* Ir-Al compound IrAl (Pm3̄m, no. 221), freestanding 1.84-nm-diameter nanowire oriented along the [110] direction, 84 atoms per repeat, as Al42Ir42: r2SCAN share of the bulk's bonds lost in the ideal cut (bonds of up to 3.11 Å) 15 %, share of undercoordinated atoms in the ideal cut 48 %
* WSi₂ (tungsten silicide) (I4/mmm, no. 139), freestanding 0.95-nm-diameter nanowire oriented along the [110] direction, 24 atoms per repeat, as W8Si16: r2SCAN share of the bulk's bonds lost in the ideal cut (bonds of up to 3.13 Å) 27 %, share of undercoordinated atoms in the ideal cut 75 %
* Al-Sc compound Al₃Sc (Pm3̄m, no. 221), freestanding 0.47-nm-diameter nanowire oriented along the [110] direction, 6 atoms per repeat, as Al4Sc2: r2SCAN share of the bulk's bonds lost in the ideal cut (bonds of up to 3.47 Å) 56 %, share of undercoordinated atoms in the ideal cut 100 %
* TiSi2 (Fddd), free-standing 0.56 nm diameter [001] nanowire, with a the shortest axis and c the longest, 15 atoms per repeat, as Ti5Si10: r2SCAN share of the bulk's bonds lost in the ideal cut (bonds of up to 3.06 Å) 48 %, share of undercoordinated atoms in the ideal cut 100 %
* Rh (Fm3̄m, no. 225), freestanding 0.63-nm-diameter nanowire oriented along the [110] direction, 6 atoms per repeat: r2SCAN share of the bulk's bonds lost in the ideal cut (bonds of up to 3.23 Å) 39 %, share of undercoordinated atoms in the ideal cut 100 %
* Pt-Al compound PtAl (P2₁3, no. 198), freestanding 1.18-nm-diameter nanowire oriented along the [111] direction, 64 atoms per repeat, as Al32Pt32: r2SCAN share of the bulk's bonds lost in the ideal cut (bonds of up to 3.12 Å) 23 %, share of undercoordinated atoms in the ideal cut 67 %